We ran LAK with a full core hole on r²SCAN geometries on an O atom (of a hydroxyl; neighbours Zn at 1.95 Å (which has 4 O), Zn at 2.07 Å (4 O), In at 2.35 Å (6 O); H at 0.969 Å; 0.97 Å from the defect) at interstitial H (charge +1; as a hydroxyl; nearest metals Zn at 2.4 Å, Zn at 2.5 Å, In at 2.7 Å, Ga at 3.5 Å and In at 3.6 Å) in a-InGaZnO4 (low density, 5.24 g/cc) (convolved with a 1 eV broadening function, energies calibrated on the observed peak of ZnO) (remark: such values missed their lab check; a learned potential made the glass) and found that its E_onset (O K-edge, σ = 0.25 Mb) is 533.15 eV, its center of gravity of the O K-edge absorption from 528 to 548 eV is 538.99 eV, its 1st peak energy in O K-XANES (of 2 peaks) is 535.6 eV and its energy of the 2nd of 2 maxima in the oxygen K-edge X-ray absorption spectrum is 537.2 eV. When bis(ethylcyclopentadienyl)ruthenium adsorbed on a full inhibitor layer of bis(dimethylamino)dimethylsilane (bound by SiMe2(NMe2)2 → SiC6H17N2* + ½ H2; 2.0 per nm²), less one molecule per cell, on clean (110) surface of molybdenum (cell footprint 1.54 nm²) is calculated with transition-state theory on rev-vdW-DF2//r²SCAN+rVV10 (remark: not checked against measurements; with estimated vibrations), the Arrhenius Ea for molecular desorption at 250 °C is 2.10 eV, the common logarithm of k_des in s⁻¹ for the molecularly adsorbed species leaving intact at 150 °C is -6.6, the common logarithm of k_des in s⁻¹ for the molecularly adsorbed species leaving intact at 250 °C is -1.8 and the common logarithm of k_des in s⁻¹ for the molecularly adsorbed species leaving intact at 350 °C is 1.4. We ran r²SCAN+rVV10 on rev-vdW-DF2 geometries on an ordered monolayer of the aminosilane C16H21NSi (O-H* + R-SiMe2(NMe2) → O-SiMe2R* + HNMe2, R = biphenyl-4-yl) on (101) face of α-cristobalite (SiO2) bearing 4.9 single silanol groups per square nanometre (packing density 2.45 molecules/nm², 2 per supercell) (remark: not checked against measurements) and found that its per-molecule reaction energy ΔEr (from the uncoated surface and gaseous reactant, ΔEr < 0 favorable) is -1.40 eV. When the reaction CH2CC* + O* → CHCC* + OH* on the Ru(0001) surface is calculated with harmonic transition-state theory on rev-vdW-DF2 (remark: this method missed its lab check on barriers), the common logarithm of the rate constant of the forward reaction in s⁻¹ per site, at 200 °C and unit coverages is -3.9, the common logarithm of the rate constant of the forward reaction in s⁻¹ per site, at 300 °C and unit coverages is -0.9, the common logarithm of the rate constant of the forward reaction in s⁻¹ per site, at 400 °C and unit coverages is 1.2 and the common logarithm of the rate constant of the back reaction in s⁻¹ per site, at 300 °C and unit coverages is 4.8.